DFT results

[CHGNet 0.3.0+D3(BJ) (machine-learned potential)] Al2Ga2P2AsSb(010) (space group Cm), 4.0-Å-thick slab: surface energy = 0.63 J/m2
[DFT-PBEsol] Mn2Cu3 (space group C2/m), (100) surface, 3.7 Å film: surface energy = 1.94 J/m2
[MACE-MPA-0 (machine-learned potential)] Mg3ZnO4 (space group P4/mmm), (110) surface, 6.4 Å film: surface energy = 0.75 J/m2
[DFT-PBEsol] GeSe2 (germanium diselenide) (space group Pa-3), (110) slab, 7.2-Å-thick slab: surface energy = 0.27 J/m2
[DFT-PBEsol] B2 CoTi(110) (space group Pm-3m), 12.7-Å-thick slab (remark: doubtful: it includes the strain energy of another functional's geometry): surface energy = 2.05 J/m2
[DFT-PBE] Pt2GeSi(100) (space group Pmma), 5.0-Å-thick slab: surface energy = 0.57 J/m2
[DFT-PBEsol] Ru2CoCu (space group Pmmm), (110) surface, 6.3 Å film (remark: doubtful): surface energy = 2.25 J/m2
[SevenNet-0 (machine-learned potential)] ScGaAl2P4(110) (space group P4/mmm), 10.3-Å-thick slab: surface energy = 0.45 J/m2
[DFT-PBEsol] TiSi (titanium monosilicide) (space group Fm-3m), (110) slab, 8.9-Å-thick slab: surface energy = 2.18 J/m2
[DFT-PBEsol] Mg4ZnO5(010) (space group Immm), 6.3-Å-thick slab: surface energy = 0.97 J/m2
[DFT (LDA)] wolframite-type indium tantalate(010), 17.4-Å-thick slab (remark: doubtful: it includes the strain energy of another functional's geometry): surface energy = 1.06 J/m2
[DFT-PBEsol] 3R-LaCuO2(11-20), 5.7-Å-thick slab: surface energy = 0.83 J/m2